Simulation summary

With PBE+D3(BJ), we obtain for NbWMo2S8 in Pmm2 (at 1.5 GPa) an atomic volume of 17.1 Å³ per atom.

Calculations on In2CuAuO4 in C2/m, No. 12 (uniaxially strained by -1.6% along [100]) with vdW-DF (remark: doubtful) yield a harmonic mean of the directional hole effective masses of 1.214 m_e.

Calculations on α-titanium in P6_3/mmc, No. 194 with PBE (remark: without LO-TO splitting) yield a top zone-centre optical mode of 176 1/cm.

With PBEsol, we obtain for CdHgSTe in P4/mmm a DOS within ~0.2 eV of E_F of 0.297 states/eV per atom and a ⟨v_F⟩ of 7.183 10⁵ m/s.